| Crystal | Case | Method | Remark | Excess energy per surface area (mean of both faces, relative to the crystal) [J/m²] | Energy relative to the bulk monoclinic (P21/c) phase [meV per cation] | Magnitude of the difference between its faces' vacuum levels [eV] |
|---|---|---|---|---|---|---|
| isolated slab with 3 metal-atom layers built from bulk P42/nmc ZrO2 in the (110) orientation | indices defined for lattice constants 3.6, 3.6, 5.2 Å, nothing adsorbed | LDA on r2SCAN+rVV10 geometries | not checked against measurements; the film left that phase as it relaxed, and what it became depends on the search | 1.639 | 957.1 | 0.02 |